Relaxed structures from a DFT study of interstitial H near the interface of SiO2 on GaN(1-100)

They can include metastable forms and reference structures, such as a clean host or a free molecule. Learned potentials proposed many of the starting structures, and made any amorphous part.

A periodic cell (Ga160H9N160O140Si70, net moment 1 μB), relaxed in HSE06:
539
Lattice="12.7344 10.3688 0 -12.7344 10.3688 0 -0.7418 0.9081 25.2844" pbc="T T T"
N -1.838 4.703 0.423
N -1.841 15.072 0.422
Ga -1.829 2.729 0.6
N 4.573 4.836 0.636
Ga 1.393 8.045 0.609
N -11.272 10.037 0.608
N 1.463 10.036 0.609
Ga -1.829 13.098 0.599
N 4.576 15.205 0.635
Ga 1.393 18.415 0.609
Ga 1.405 2.795 0.694
N -5.018 4.61 0.704
N 1.396 4.747 0.677
Ga -1.801 7.935 0.658
Ga -4.996 8.018 0.702
Ga 7.737 8.018 0.702
N -1.882 9.89 0.652
N 10.852 9.89 0.652
Ga 1.405 13.164 0.694
N -5.021 14.979 0.704
N 1.396 15.116 0.676
Ga -1.802 18.305 0.658
Ga -8.183 8.056 0.808
Ga 4.551 8.056 0.809
N -8.113 10.011 0.834
N 4.621 10.011 0.834
Ga -8.141 13.248 0.809
Ga 4.594 13.248 0.809
N -5.037 9.988 0.91
N 7.697 9.988 0.91
Ga -5.003 13.066 0.945
Ga 7.732 13.065 0.945
Ga -0.215 0.239 1.502
Ga -3.395 5.363 1.548
Ga -0.251 5.425 1.476
Ga -0.215 10.608 1.502
Ga -3.397 15.732 1.547
Ga -0.251 15.794 1.474
N -0.223 2.189 1.579
Ga 2.968 5.48 1.6
N -3.391 7.312 1.631
N -0.184 7.377 1.592
N -0.224 12.558 1.579
Ga 2.969 15.849 1.597
N -3.392 17.681 1.63
N -0.184 17.746 1.592
Ga -6.562 5.425 1.655
Ga 6.17 5.425 1.655
N -6.575 7.369 1.69
N 2.919 7.422 1.677
N 6.159 7.369 1.691
Ga -3.387 10.582 1.726
Ga 9.347 10.581 1.726
Ga -9.748 10.651 1.696
Ga 2.986 10.651 1.697
N -3.33 12.526 1.728
N 9.404 12.525 1.728
N -9.752 12.601 1.69
N 2.983 12.601 1.689
N 2.92 17.791 1.675
Ga -6.588 10.636 1.841
Ga 6.147 10.636 1.841
N -6.621 12.575 1.837
N 6.114 12.575 1.837
Ga -0.224 2.823 3.419
N -3.385 4.775 3.421
N -0.229 4.787 3.353
N 2.972 4.81 3.439
Ga -0.202 8.007 3.427
N -0.206 9.972 3.378
Ga -0.224 13.192 3.418
N -3.386 15.144 3.42
N -0.229 15.156 3.352
N 2.972 15.18 3.437
Ga -0.202 18.376 3.427
N -0.206 20.341 3.378
Ga -3.362 2.822 3.523
Ga 2.967 2.854 3.507
Ga -9.793 8.024 3.504
Ga -6.576 7.999 3.526
Ga -3.383 7.971 3.468
Ga 2.941 8.025 3.505
Ga 6.158 7.999 3.527
Ga 9.351 7.971 3.468
N -3.382 9.929 3.527
N 9.352 9.929 3.527
N -9.768 9.982 3.503
N 2.966 9.982 3.503
Ga -3.363 13.191 3.522
Ga 2.968 13.223 3.507
N -6.581 15.171 3.497
N 6.154 15.171 3.496
N -6.586 9.949 3.613
N 6.149 9.949 3.613
Ga -6.585 13.221 3.61
Ga 6.15 13.221 3.61
Ga -1.788 5.419 4.348
Ga 1.352 5.429 4.342
Ga -1.789 15.788 4.347
Ga 1.352 15.797 4.341
N -1.773 2.18 4.412
N 1.357 2.206 4.381
Ga -4.965 5.422 4.392
Ga 4.548 5.442 4.403
N -8.194 7.388 4.426
N -4.971 7.366 4.422
N -1.776 7.369 4.39
N 1.356 7.38 4.415
N 4.54 7.388 4.427
N 7.764 7.366 4.422
Ga -11.381 10.618 4.373
Ga -1.771 10.592 4.382
Ga 1.353 10.618 4.373
Ga 10.963 10.591 4.382
N -1.773 12.55 4.412
N -4.959 12.556 4.449
N 1.357 12.575 4.381
N 7.776 12.556 4.449
Ga -4.965 15.79 4.392
Ga 4.548 15.811 4.402
N -1.777 17.738 4.389
N 1.356 17.749 4.414
Ga -8.194 10.616 4.46
Ga -4.964 10.596 4.455
Ga 4.54 10.616 4.46
Ga 7.77 10.596 4.455
N -8.197 12.571 4.46
N 4.538 12.571 4.46
Ga -1.793 2.829 6.237
Ga 1.363 2.835 6.219
N -4.972 4.785 6.233
N -1.797 4.786 6.201
N 1.364 4.792 6.194
N 4.559 4.796 6.241
Ga -1.778 8.008 6.234
N -11.366 9.974 6.214
N -1.783 9.962 6.224
N 1.368 9.974 6.214
N 10.951 9.962 6.224
Ga -1.793 13.198 6.237
Ga 1.363 13.204 6.219
N -4.972 15.154 6.233
N -1.797 15.155 6.2
N 1.364 15.16 6.193
N 4.559 15.165 6.24
Ga -1.778 18.376 6.233
Ga -8.188 8.017 6.267
Ga -4.975 8.009 6.259
Ga 1.371 8.018 6.251
Ga 4.546 8.017 6.268
Ga 7.759 8.009 6.259
N -8.189 9.968 6.275
N -4.975 9.961 6.277
N 4.545 9.968 6.276
N 7.76 9.961 6.277
Ga -8.182 13.21 6.275
Ga -4.967 13.199 6.272
Ga 4.553 13.21 6.275
Ga 7.767 13.199 6.271
Ga 1.371 18.386 6.25
Ga -0.216 5.426 7.147
Ga 2.951 5.432 7.138
N -9.784 12.564 7.147
N 2.95 12.565 7.147
Ga -0.216 15.795 7.146
Ga 2.951 15.801 7.137
N -0.215 2.191 7.155
Ga -3.377 5.42 7.153
N -6.586 7.377 7.167
N -3.368 7.372 7.156
N -0.199 7.378 7.203
N 2.952 7.385 7.202
N 6.149 7.377 7.167
Ga -9.787 10.609 7.162
Ga -6.584 10.606 7.162
Ga -3.37 10.604 7.157
Ga -0.206 10.604 7.157
Ga 2.947 10.609 7.162
Ga 6.151 10.606 7.162
Ga 9.364 10.604 7.157
N -6.572 12.564 7.164
N -3.377 12.561 7.182
N -0.215 12.56 7.155
N 6.163 12.564 7.164
N 9.358 12.561 7.182
Ga -6.569 15.795 7.151
Ga -3.377 15.789 7.153
Ga 6.165 15.795 7.151
N -3.368 17.741 7.156
N -0.199 17.747 7.202
N 2.952 17.753 7.201
Ga -0.206 20.973 7.157
Ga -0.223 2.835 8.98
N -3.38 4.783 8.996
N -0.22 4.792 8.99
N 2.954 4.794 8.971
Ga -6.591 8.014 9.005
Ga -3.363 8.014 8.986
Ga 6.143 8.014 9.005
N -9.779 9.969 8.99
N -6.589 9.965 8.983
N -3.38 9.971 8.988
N -0.205 9.964 8.989
N 2.955 9.969 8.99
N 6.145 9.965 8.983
N 9.354 9.971 8.988
Ga -9.774 13.204 8.968
Ga -6.569 13.208 8.992
Ga -3.39 13.202 9.02
Ga -0.223 13.204 8.98
Ga 2.96 13.204 8.968
Ga 6.166 13.208 8.992
Ga 9.344 13.202 9.02
N -6.564 15.162 8.991
N -3.38 15.152 8.996
N -0.22 15.161 8.989
N 2.954 15.163 8.97
N 6.171 15.161 8.991
Ga -3.363 18.383 8.986
N -0.205 20.333 8.989
Ga -0.18 8.015 9.056
Ga 2.956 8.024 9.057
Ga -0.18 18.384 9.055
Ga 2.956 18.392 9.056
N -1.8 2.2 9.938
N 1.369 2.177 9.86
Ga -4.965 5.405 9.934
Ga -1.804 5.412 9.949
Ga 4.558 5.439 9.873
Ga 1.37 5.454 9.907
N -4.969 7.358 9.858
N -1.781 7.366 9.95
N 7.765 7.358 9.858
Ga -11.356 10.58 9.934
Ga -8.184 10.592 9.905
Ga -4.996 10.623 9.871
Ga -1.788 10.608 9.907
Ga 1.379 10.58 9.934
Ga 4.551 10.592 9.905
Ga 7.738 10.622 9.871
Ga 10.947 10.608 9.907
N 1.369 12.546 9.86
N -8.168 12.553 9.865
N -4.993 12.579 9.949
N -1.8 12.568 9.939
N 4.566 12.553 9.864
N 7.741 12.579 9.949
Ga -4.965 15.774 9.934
Ga -1.804 15.78 9.949
Ga 1.37 15.822 9.906
Ga 4.558 15.808 9.873
N -1.781 17.735 9.949
N -8.185 7.389 9.977
N 4.55 7.389 9.978
N 1.4 7.399 10.078
N 1.4 17.767 10.077
Ga 1.376 2.87 11.636
Ga -4.961 8.034 11.642
Ga 7.773 8.033 11.642
Ga 1.376 13.239 11.636
N 1.362 4.833 11.715
N 4.562 4.801 11.676
N -8.202 9.957 11.724
N -5.013 9.978 11.669
N -1.785 9.953 11.721
N 4.532 9.957 11.724
N 7.722 9.978 11.668
N 10.949 9.953 11.721
Ga -8.18 13.213 11.664
Ga 4.554 13.213 11.664
N 1.362 15.201 11.714
N 4.562 15.17 11.675
Ga -1.793 2.848 11.775
N -4.946 4.775 11.795
N -1.828 4.796 11.802
Ga -8.159 8.023 11.842
Ga -1.776 8.005 11.771
Ga 4.576 8.023 11.842
N -11.349 9.931 11.756
N 1.385 9.931 11.757
Ga -5.02 13.201 11.811
Ga -1.793 13.216 11.775
Ga 7.715 13.201 11.811
N -4.946 15.144 11.795
N -1.828 15.164 11.802
Ga -1.776 18.373 11.77
Ga 1.411 8.012 12.012
Ga 1.411 18.38 12.012
N -9.784 12.595 12.515
N 2.95 12.594 12.514
N -0.164 2.146 12.61
N -6.483 7.331 12.604
N 6.251 7.331 12.604
N -3.413 7.422 12.644
Ga -3.409 10.58 12.587
Ga 9.326 10.58 12.586
N -3.396 12.514 12.636
N -0.164 12.515 12.612
N 9.339 12.514 12.635
Ga -6.587 15.743 12.648
Ga 6.147 15.743 12.647
N -3.413 17.79 12.644
Ga -0.213 5.368 12.747
Ga 2.985 5.409 12.652
Ga -6.6 10.543 12.66
Ga -0.202 10.545 12.689
Ga 6.135 10.544 12.66
Ga -9.773 10.614 12.713
Ga 2.961 10.614 12.713
N -6.642 12.507 12.72
N 6.093 12.507 12.72
Ga -0.213 15.737 12.746
Ga 2.985 15.777 12.651
Ga -0.202 20.914 12.689
Ga -3.392 5.441 12.81
Ga -3.392 15.809 12.809
N -0.242 7.323 12.905
N -0.242 17.691 12.903
N 3.103 7.367 13.1
N 3.103 17.735 13.099
H -3.367 12.784 13.619
H 9.367 12.784 13.618
O 2.885 14.812 14.149
Si 0.039 2.761 14.24
O -0.184 4.339 14.246
O 2.884 4.443 14.15
Si -6.36 7.964 14.248
Si 6.375 7.964 14.248
Si -3.517 8.181 14.249
O -6.638 9.532 14.18
O 6.097 9.533 14.18
O -3.574 9.773 14.182
O 9.161 9.773 14.181
H -9.849 10.279 14.195
H 2.885 10.279 14.195
Si 0.04 13.131 14.241
Si -9.84 13.228 14.156
Si 2.895 13.228 14.156
O -0.182 14.71 14.246
O -6.748 14.772 14.174
O 5.986 14.773 14.174
Si -3.517 18.549 14.248
O -0.229 9.614 14.262
Si -6.98 13.203 14.325
Si 5.755 13.204 14.325
O -0.228 19.982 14.261
Si -0.586 8.078 14.509
Si -0.586 18.446 14.508
O -3.273 5.049 14.59
O -3.274 15.416 14.589
O 1.508 2.298 14.776
O -8.463 12.718 14.811
O 1.509 12.668 14.777
O 4.272 12.718 14.811
O -7.522 7.075 14.936
O 5.213 7.076 14.937
Si 3.638 7.482 14.88
O -4.905 7.602 14.883
O 7.83 7.602 14.883
O -2.13 7.757 14.932
Si 3.637 17.849 14.879
O -2.13 18.125 14.931
O -1.082 1.933 15.052
O -1.08 12.305 15.057
O -6.073 12.526 15.441
O 6.664 12.528 15.44
O -9.04 8.911 15.678
O 3.696 8.914 15.679
O 2.852 6.451 15.837
O 0.159 7.392 15.756
O 2.851 16.817 15.834
O 0.159 17.758 15.754
Si -3.378 4.724 16.159
Si -3.38 15.093 16.159
O -4.839 4.148 16.503
O -4.839 14.514 16.502
Si -1.37 2.308 16.592
O -2.354 3.553 16.59
Si -1.367 12.682 16.597
O -2.353 13.926 16.594
Si -5.471 13.085 16.825
Si 7.263 13.088 16.825
O -4.492 11.868 17.151
O 8.241 11.871 17.153
O 0.028 2.73 17.265
O -3.129 5.88 17.258
Si -8.837 9.159 17.284
Si 3.899 9.163 17.285
O 0.029 13.105 17.271
O -3.137 16.253 17.255
Si 0.097 7.59 17.375
O -1.962 11.42 17.403
O 10.77 11.416 17.4
Si 0.095 17.955 17.373
Si 2.786 6.418 17.467
Si 2.784 16.782 17.464
O 0.4 9.164 17.585
O -9.941 10.287 17.643
O 2.794 10.292 17.644
O 0.4 19.528 17.584
O 1.246 6.59 17.924
O 1.244 16.954 17.922
O -9.105 7.703 17.956
O 3.63 7.708 17.958
O -7.452 9.626 18.005
O 5.283 9.63 18.007
O 3.416 5.1 18.147
O -6.438 13.346 18.073
O 6.295 13.349 18.073
O 3.413 15.463 18.143
O -1.252 7.289 18.186
Si -3.371 11.463 18.196
Si 9.362 11.465 18.196
O -1.253 17.653 18.184
Si -11.292 9.986 18.481
Si 1.443 9.99 18.482
Si -2.617 6.551 18.628
Si -2.622 16.92 18.626
Si 0.437 2.506 18.808
O -3.699 10.04 18.8
O 9.032 10.043 18.802
Si 0.436 12.879 18.815
O 1.653 3.461 19.113
O -3.79 7.531 19.14
O -11.917 11.335 19.056
O 0.818 11.339 19.059
O 1.65 13.834 19.129
O -3.791 17.903 19.139
Si 3.103 4.041 19.341
O -3.312 12.617 19.329
O 9.427 12.619 19.329
Si 3.105 14.407 19.341
O -8.575 13.204 19.4
O 4.157 13.198 19.396
Si -6.994 12.946 19.525
Si 5.74 12.947 19.524
Si -7.105 9.861 19.598
Si 5.63 9.864 19.6
O 1.848 9.014 19.678
O 1.848 19.378 19.677
O -0.772 2.94 19.764
Si -4.177 8.92 19.839
Si 8.556 8.922 19.841
O -6.693 11.402 19.829
O 6.044 11.404 19.832
O -0.776 13.31 19.768
O -2.299 5.621 19.939
O -2.307 15.989 19.937
O -5.791 9.002 20.043
O 6.943 9.003 20.046
Si -2.128 2.403 20.429
Si -2.134 12.773 20.431
O -8.419 9.584 20.523
O 4.315 9.585 20.524
O -6.337 13.793 20.745
O 6.395 13.799 20.742
O 3.111 4.709 20.801
Si -9.811 8.795 20.841
Si 2.922 8.796 20.842
O 3.131 15.077 20.799
O 3.331 7.259 20.933
O 3.334 17.628 20.933
O -1.842 11.294 20.971
O 10.898 11.292 20.966
O -4.562 5.333 21.164
O 5.474 5.818 21.231
O -3.31 9.116 21.21
O 9.425 9.116 21.21
O -4.573 15.708 21.158
O 5.489 16.199 21.227
Si -2.962 5.09 21.328
Si -2.974 15.461 21.324
O -2.63 3.511 21.483
Si 3.878 5.899 21.533
O -2.642 13.882 21.482
Si -6.043 15.162 21.547
Si 6.698 15.164 21.546
Si 3.893 16.271 21.531
O -0.676 9 21.781
Si -2.022 9.922 21.798
O -0.676 19.368 21.782
Si -2.02 20.291 21.797
O -10.674 9.172 22.142
O 2.06 9.172 22.143
H 0.531 15.794 22.378
O -2.384 5.768 22.716
O -2.399 16.139 22.713
Si 0.582 9.302 22.794
Si 0.584 19.671 22.793
O 3.483 5.796 23.111
O -12.421 10.885 23.124
O 0.312 10.885 23.126
O 3.5 16.163 23.108
O -6.025 15.053 23.17
O 6.707 15.054 23.169
O -2.213 10.425 23.314
O 10.522 10.428 23.312
O -4.524 11.045 23.837
O 8.211 11.045 23.837
O -7.307 11.074 23.899
O 5.427 11.074 23.899
O -10.106 11.265 23.857
O 2.628 11.263 23.858
O -4.459 6.605 23.958
O -4.465 16.981 23.962
Si -2.854 6.464 24.111
O -7.098 6.82 24.143
O 5.628 6.815 24.138
Si -2.86 16.836 24.111
O 0.555 8.441 24.155
O 0.556 18.812 24.155
Si -5.83 5.855 24.258
Si -2.991 11.404 24.294
Si 9.744 11.404 24.294
Si -11.638 11.662 24.271
Si 1.096 11.661 24.272
Si -5.834 16.225 24.259
O -2.646 2.597 24.375
O 0.789 2.855 24.376
Si 4.038 6.62 24.373
O -2.291 7.921 24.382
O -2.645 12.965 24.375
O 0.789 13.222 24.377
Si 4.045 16.989 24.373
O -2.293 18.291 24.381
O -9.253 8.096 24.527
O 3.478 8.097 24.529
H -5.691 8.733 24.472
H 7.033 8.733 24.472
Si -8.704 11.672 24.511
Si 4.03 11.671 24.511
Si -5.875 11.54 24.553
Si 6.859 11.539 24.553
O -8.658 13.264 24.554
O 4.075 13.263 24.554
O -5.786 13.111 24.668
O 6.949 13.111 24.667
H 0.686 5.99 24.996
H 0.685 16.355 24.994
